compound & symmetry & case & method & remark & result \\
\hline
SrPd$_{2}$In & P6$_{3}$/mmc & - & r²SCAN & - & lattice constant a 4.619 Å; lattice parameter c 10.28 Å; mass density 7.263 g/cm3; mean nearest-neighbour distance 2.815 Å; shortest nearest-neighbor distance 2.719 Å \\
YCoGe$_{2}$ & Cmcm & - & r²SCAN & - & lattice constant a 4.138 Å; lattice parameter b 16.45 Å; lattice parameter c 4.116 Å; mass density 6.947 g/cm3; mean nearest-neighbour distance 2.478 Å; shortest nearest-neighbor distance 2.238 Å \\
ordered Sr$_{0.5}$Ca$_{1.5}$Ge & Pmc2$_{1}$ & - & r²SCAN & - & lattice constant a 4.894 Å; lattice parameter b 9.054 Å; lattice parameter c 7.910 Å; mass density 3.346 g/cm3; mean nearest-neighbour distance 3.058 Å; shortest nearest-neighbor distance 2.978 Å \\
InGa$_{6}$Sb$_{7}$ & P1 & - & r²SCAN & - & lattice constant a 6.189 Å; lattice parameter b 7.585 Å; lattice parameter c 9.787 Å \\
Fe3Si & Fm-3m & Ti substituting for Si, 1 in 8 & r²SCAN & doubtful & lattice constant a 5.656 Å; average distance from the impurity site to the 8 nearest atoms 2.481 Å; relative change in volume per atom 1.847 % \\
T′-lanthanum cuprate & - & Sb dopant on a Cu site (SbCu), sublattice concentration 1/5 & r²SCAN & - & lattice constant a 4.033 Å; lattice parameter c 12.65 Å; average distance from the impurity site to the 4 nearest atoms 2.105 Å; relative change in volume per atom 2.344 % \\
CaTl$_{2}$I$_{4}$ & C2/m & - & GGA-PBEsol & - & lattice constant a 14.66 Å; lattice parameter b 4.608 Å; lattice parameter c 9.396 Å; mass density 5.688 g/cm3; mean nearest-neighbour distance 3.172 Å; angle β between the conventional lattice vectors a and c 118.4 degrees \\
Sc$_{2}$MnTeO$_{8}$ & Cmmm & - & r²SCAN & - & lattice constant a 6.494 Å; lattice parameter b 6.799 Å; lattice parameter c 6.102 Å \\
ordered LaP$_{0.2}$As$_{0.8}$ & Immm & - & r²SCAN & - & lattice constant a 4.367 Å; lattice parameter b 6.176 Å; lattice parameter c 21.83 Å; mass density 5.783 g/cm3; mean nearest-neighbour distance 3.076 Å; shortest nearest-neighbor distance 3.053 Å \\
Mg3Si2 & P4/mbm & - & r²SCAN & - & lattice constant a 6.860 Å; lattice parameter c 4.029 Å; mass density 2.261 g/cm3; mean nearest-neighbour distance 2.604 Å; mean nearest-neighbour (NN) separation for silicon 2.330 Å \\
MnGa$_{4}$ & Im$\bar{3}$m & Al dopant on a Mn site (AlMn), sublattice concentration 1/8 & r²SCAN & - & lattice constant a 5.614 Å; average distance from the impurity site to the 8 nearest atoms 2.480 Å; relative change in volume per atom 2.446 % \\
Hf$_{4}$GeC$_{2}$S & P$\bar{6}$m2 & - & r²SCAN & - & lattice constant a 3.336 Å; lattice parameter c 12.75 Å \\
Ti$_{2}$ZnN MAX phase & - & B dopant on a N site (BN), sublattice concentration 1/8 & r²SCAN & - & lattice constant a 3.017 Å; lattice parameter c 13.40 Å; average distance from the impurity site to the 6 nearest atoms 2.125 Å; relative change in volume per atom 1.558 % \\
ScAg$_{2}$In$_{4}$ & P4/mmm & Zn dopant on an In site (ZnIn), sublattice concentration 1/16 & r²SCAN & - & lattice constant a 4.653 Å; lattice parameter c 7.045 Å; average distance from the impurity site to the 11 nearest atoms 3.039 Å; relative change in volume per atom -1.245 % \\
SrGa$_{4}$O$_{7}$ & C2/c & S dopant on an O site (SO) (site 1 of 4), sublattice concentration 1/14 & r²SCAN & - & lattice constant a 13.97 Å; lattice parameter b 9.478 Å; lattice parameter c 5.720 Å; average distance from the impurity site to the 2 nearest atoms 2.208 Å; relative change in volume per atom 5.478 % \\
SrIrGe3 & Fmm2 & - & r²SCAN & - & lattice constant a 6.326 Å; lattice parameter b 6.338 Å; lattice parameter c 10.11 Å; mass density 8.158 g/cm3; mean nearest-neighbour distance 2.610 Å; mean nearest-neighbour (NN) separation for germanium 2.452 Å \\